Calculated properties

## Rb$_2$RhInH$_6$ [Fm$\bar{3}$m]
DFT-r2SCAN results
net spin moment: 0.00 μ_B/atom